Calculated properties

compound & space group & system & theory & remark & result \\
\hline
amorphous-phase TiSi₂O₆ & - & one Ar atom, site of lowest insertion energy in one supercell, nearest atom of the unperturbed glass 3.26 Å from its center, tightest contact Ar–O 3.33 Å, thermal motion neglected & r²SCAN+rVV10 & a learned potential made the glass; bonds of the glass change & q_Bader(Ar) 0.00 e; maximum host-atom displacement 0.71 Å; deformation energy of the glass 0.02 eV \\
TiC & Fm-3m & V_Ti–Ar complex, Ar environment: 5 Ti + 9 C, off-lattice host C & r2SCAN meta-GGA & - & Ar Bader charge -0.19 e; argon atomic volume V from Bader partitioning 14.6 Å3 \\
an extra Ar atom in amorphous TaN & - & in one cell, at the most stable site, with nearby atoms N 2.54, Ta 2.62, N 2.71, Ta 2.77, N 2.79, N 2.80, Ta 2.85, N 2.91, Ta 3.34 Å away & r2SCAN meta-GGA & a most stable site has a host atom moved to another place, and a lower one may have been missed; a learned potential made the glass & q_Bader(Ar) -0.06 e; approximate partial atomic volume of argon 11.1 Å3; displacement of the most displaced host atom (N) 2.37 Å \\
amorphous-phase Sc₂O₃ & - & one Ar atom, site of lowest insertion energy in one supercell, nearest atom of the unperturbed glass 1.22 Å from its center, tightest contact Ar–O 2.65 Å, thermal motion neglected & r²SCAN+rVV10 & a learned potential made the glass; bonds of the glass change & q_Bader(Ar) -0.04 e; maximum host-atom displacement 1.82 Å; deformation energy of the glass 1.41 eV; locked-in strain energy following removal of the guest species 1.19 eV \\